Computed values

According to r2SCAN+D4, rhombohedral Bi4TeSe2 (R-3m) has a bulk elastic modulus of 35 GPa. According to r2SCAN+rVV10, orthorhombic ScTe2(301) (Pnma) has a surface energy of 0.42 J m-2. At the r2SCAN+D4 level, Ag4Ta7VF48 (P1) (remark: the magnetic order is undecided) shows a highest magnetic moment on any atom of 0.62 Bohr magnetons and a magnetization of 0.05 T. According to DFT-r2SCAN, tetragonal Sc2AgGe2 (P4/mbm) has a bulk elastic modulus of 97 GPa. According to r2SCAN+U, monoclinic Sr8Y3Cu8CrNb4O32 (Cm) has a formation enthalpy of -2.60 eV atom⁻¹. According to DFT-r2SCAN, orthorhombic MnPd2(131) (Cmmm) has an electron work function of 4.64 eV. At the DFT-r2SCAN level, the (21-32) surface of BaAg3Cd2 (P6/mmm) shows a surface energy of 0.70 J m-2. At the DFT-r2SCAN level, a neutral vacant zirconium site (Va_Zr) in rhombohedral ZrSnO3 (R-3) (Zr-rich chemical potentials) shows an E_f of 11.71 eV. According to r2SCANh, tetragonal PdBe7Sn8As16 (I-4) has a net spin moment of 0.01 μB per atom. At the DFT-r2SCAN level, PuPt5 (P6/mmm) shows a highest magnetic moment on any atom of 4.85 Bohr magnetons, a magnetization of 0.00 T, a magnitude of the spin polarisation of the Fermi-level density of states of 0.00 % and a magnetic energy difference ΔE = E_other − EFM (lowest-energy other order) of -7 meV per magnetic atom. At the DFT-r2SCAN level, triclinic Ga24MoB7N32 (P1) shows a theoretical energy band gap of 1.52 eV. According to DFT-r2SCAN, orthorhombic distrontium cerate(111) (Pbam) has an ionization energy of 4.25 eV.